DFT results

According to DFT-HSE06, MgZn4Se3Te2 (R3m, no. 160) (-2% (0001) biaxial strain) has an out-of-plane strain ε_⊥ for the (0001) orientation of 1.238 %.
According to DFT-r2SCAN, wurtsalt ZnZrN2 (P3m1) (+1.5% biaxial strain in the (0001) plane) has an out-of-plane strain ε_⊥ for the (0001) orientation of -0.781 %.